First-principles data

| crystal | system | theory | remark | result |
|---|---|---|---|---|
| Al2O3 (amorphous) | reaction Al-O + NH3 → Al-NH2 + H-O of one molecule with one Al-O bond, at one representative 1.91 Å Al–O bond, attacked Al coordinated by 5 O, leaving O by 4 Al at 91°, 92° and 156° to that bond | r²SCAN+rVV10 | barely checked against measurements; a learned potential made the glass; other bonds change too; probably about 0.2 eV too low, to judge by coupled cluster on molecules; the search is unsure in glasses with a metal; the attacked bond doesn't fully break | transition-state energy relative to the gas-phase molecule and pristine glass 2.34 eV |
| Si30B8O72 glass (a borosilicate with cation ratio B:Si = 4:15) | reaction Si-O + H2O → Si-OH + H-O of one molecule with one Si-O bond, for one representative 1.62 Å Si–O bond, attacked Si coordinated by 4 O, leaving O by 2 Si, Si–O–Si angle 136° | r²SCAN+rVV10 | this method missed its lab check on reaction energies; the glass is a bond-switching model | reaction free energy (25 °C, 1 bar of each gas) 0.76 eV; reaction free energy (400 °C, 1 bar of each gas) 1.32 eV; reaction free energy (900 °C, 1 bar of each gas) 2.02 eV |
| gas-phase dissociation Mn(EtCp)2 → Mn(EtCp) + EtCp | - | B2GP-PLYP-D3(BJ)//ωB97X-D3(BJ) | not checked against measurements; a ground state's spin is unsure | bond dissociation energy at 0 K 2.89 eV |
| cubic gallium phosphide | arsenic interstitial defect (As_i), best-case growth conditions for incorporation, μ_As = 0 eV with the elemental standard state as zero | r²SCAN with HSE06 band edges | a lower state may be missing; the guest may have taken a host atom's site; not checked against measurements | formation energy E_f of the defect with charge +2 for a Fermi level at the top of the valence band 3.32 eV; formation energy E_f of the defect with charge +1 for a Fermi level at the top of the valence band 3.44 eV |
| H interstitial near the SiO2/4H-SiC(1-100) interface | d = 5.6 Å from interface 2 into a-SiO2, bonding: 1 O (q = +1), 1 Si (q = -1) | HSE | one site in one model; a metastable level; the H stays a proton, with its electrons on the stack's own atoms; this method missed its lab check | 0/-1 CTL referenced to the VBM of amorphous SiO2 3.99 eV; E_c − E(0/-1), amorphous SiO2 3.48 eV |
| anion fragmentation (SnCl3(OAc)⁻ → SnCl3 + OAc⁻, gas phase) | - | ωB97M-V//ωB97X-D3(BJ) | not checked against measurements | ΔE of dissociation at 0 K 2.70 eV |
| an isolated pair of neutral Cs and Ir atoms | lowest electronic state found, relative to the separate atoms | scalar-relativistic MP2 | not checked against measurements; less sure, as one determinant describes the pair poorly | V(r = 0.6 Å) 2498.2 eV; V(r = 0.7 Å) 1443.6 eV; V(r = 0.8 Å) 864.8 eV |
| clean (0001) surface of cobalt | reaction Ru(tmm)(CO)3 → C7H5O3Ru* + H* (by C-H scission; Ru(tmm)(CO)3 = tricarbonyl(trimethylenemethane)ruthenium) at a full inhibitor layer of aniline (bound by aniline → C6H6N* + ½ H2; 2.0 per nm²), in-plane cell area 1.47 nm², pressure of the gas 10 Pa | transition-state theory on r²SCAN+rVV10 | not checked against measurements; from a constrained structure, not a true saddle; the inhibitors move aside, over an unknown barrier; the top may be a constrained point on the way into the layer; with estimated vibrations | E_a(from adsorbed state, 250 °C) in the Arrhenius rate law 0.73 eV; log10 of the prefactor of the reaction from the adsorbed state in s⁻¹ at 250 °C 12.1; base-10 logarithm of the unimolecular rate constant from the adsorbed state in s⁻¹ at 250 °C 5.0; log10 of the rate constant of the reverse reaction in s⁻¹ at 250 °C -7.4; base-10 logarithm of the reactive sticking coefficient, 250 °C -7.1 |
| S in place of one Ta atom 1.3 Å below the Al-terminated Al3Ta(110) surface | S relaxes off the site | rev-vdW-DF2 | this method missed its lab check on pure metals; metastable, as the impurity lies over 1 eV lower away from the site | formation energy of substitutional S on the Ta site relative to H2S(g) − H2(g) and Ta(s) 1.32 eV; impurity segregation energy, E(this site) − E(same site type 4.0 Å deep) 0.13 eV |
| gaseous InMe2(SiMe3) | name: dimethyl(trimethylsilyl)indium | ωB97X-D3(BJ) | - | ZPE 4.959 eV |
| Ca and Si co-doped wurtzite AlN (8.33% and 8.33% of cation sites, respectively) | (0001) film, -2% biaxial strain, one Al40Ca4Si4N48 SQS, single-domain | GGA-PBEsol | not checked against measurements | stiffness tensor element c11 360 GPa; stiffness tensor element c12 151 GPa; stiffness tensor element c13 113 GPa; stiffness tensor element c33 356 GPa; stiffness tensor element c44 86 GPa |
| formation of SiH* and an adsorbed chlorine atom from SiHCl* on silicon-terminated C49-type TiSi2(021) (Miller indices for a < c < b) | - | harmonic transition-state theory on rev-vdW-DF2 | this method missed its lab check on barriers | log10(k_f/s⁻¹) at 200 °C 10.1; log10(k_f/s⁻¹) at 300 °C 10.6; log10(k_f/s⁻¹) at 400 °C 10.9; log10 of the reverse rate constant in s⁻¹ at 300 °C, per site at unit coverages 4.9 |